DFT results

Task: estimate the r2SCAN+U result for dichromium pentafluoride (C2/m, monoclinic).
Answer: formation energy -2.85 eV per atom

Q: What does r²SCAN give for Ag3Mg2F7 (I4/mmm)?
A: The cell volume per atom is 12.7 Å^3/atom.